Simulation summary

Within DFT-PBE, β-quartz silica (+3% biaxial strain in the (10-10) plane) (remark: doubtful) is found to have an E_strain of 15.81 meV/atom.

NbZrHfN₃ (No. 156) (+1.5% biaxial strain in the (0001) plane, other dimensions held) was studied in PET-OMat-S (machine-learned potential), where its E_strain equals 8.930 meV/atom and its average in-plane stress (σ_xx + σ_yy)/2 (tensile > 0) equals 7.954 GPa.

Within PET-MAD-S 1.6+D3(BJ) (machine-learned potential), Cs4Au6S5 (P31m) (+4.5% biaxial strain in the (0001) plane) is found to have an E_strain of 7.543 meV/atom and an average in-plane stress (σ_xx + σ_yy)/2 (tensile > 0) of 0.840 GPa.

Within GFN1-xTB (tight binding), willemite-II silicon nitride (No. 220) (+0.8% uniaxial strain along [001]) is found to have an E_strain of 0.406 meV/atom and a stress along the uniaxial loading direction (positive for tension) of 1.564 GPa.

TaHfVC₃ (No. 164) (+0.8% uniaxial strain along [0001]) was studied in PET-OMat-S (machine-learned potential), where its E_strain equals 0.816 meV/atom and its stress along the uniaxial loading direction (positive for tension) equals 3.109 GPa.

ordered Zn₀.₅Hg₀.₅Se₀.₅Te₀.₅ (No. 25) (+3% biaxial strain in the (001) plane) was studied in Stillinger-Weber (force field), where its E_strain equals 9.339 meV/atom and its average in-plane stress (σ_xx + σ_yy)/2 (tensile > 0) equals 1.757 GPa.

ordered Zr₀.₂₅Ti₀.₇₅O₂ (No. 6) (-1% uniaxial strain along [100]) was studied in rigid-ion Morse (force field), where its E_strain equals -0.076 meV/atom and its stress along the uniaxial loading direction (positive for tension) equals 0.023 GPa.

Ni₆CoMn (No. 25) (+4.5% uniaxial strain along [001], other dimensions held) was studied in MEAM (force field), where its E_strain equals 19.52 meV/atom and its stress along the uniaxial loading direction (positive for tension) equals 11.69 GPa.

Within PET-OMat-S (machine-learned potential), Pt₃Co₃Fe₂ (No. 115) (+3% shear strain between [001] and [100]) is found to have an E_strain of 5.256 meV/atom and a shear stress σ_s of 4.407 GPa.

Within PET-OMat-S (machine-learned potential), a two-dimensional (2D) nanosheet of ordered NbW₀.₅Mo₀.₅S₃Se (-0.75% biaxial strain in its plane) is found to have an E_strain of 1.421 meV/atom and an average in-plane stress σ_2D (+ tensile, − compressive) of -0.974 N/m.

Within DFT-PBEsol, YNbO₄ (yttrium niobate) (No. 14) (+2.4% biaxial strain in the (001) plane) is found to have an E_strain of 12.02 meV/atom and an average in-plane stress (σ_xx + σ_yy)/2 (tensile > 0) of 6.276 GPa.

Within MACE-MPA-0 (machine-learned potential), ordered RbCl₀.₆Br₀.₄ (No. 71) (+0.5% biaxial strain in the (001) plane) is found to have an E_strain of 0.125 meV/atom and an average in-plane stress (σ_xx + σ_yy)/2 (tensile > 0) of 0.102 GPa.

WTiCN (P-3m1) (+0.75% biaxial strain in the (0001) plane) was studied in DFT-PBE (remark: doubtful: it includes the strain energy of another functional's geometry), where its E_strain equals -3.035 meV/atom.

ordered Mg₀.₂₅Zn₀.₇₅O (No. 156) (-0.8% uniaxial strain along [1-100]) was studied in rigid-ion Morse (force field), where its E_strain equals 0.230 meV/atom and its stress along the uniaxial loading direction (positive for tension) equals -0.784 GPa.

NiRb₂Te₂ (No. 71) (+2% uniaxial strain along [010], other dimensions held) was studied in r2SCAN+rVV10, where its E_strain equals 1.633 meV/atom and its stress along the uniaxial loading direction (positive for tension) equals 0.778 GPa.

Within DFT-PBE, InB₂N₃ (No. 8) (+1.5% shear strain between [100] and [010]) is found to have an E_strain of 1.075 meV/atom and a shear stress σ_s of 2.083 GPa.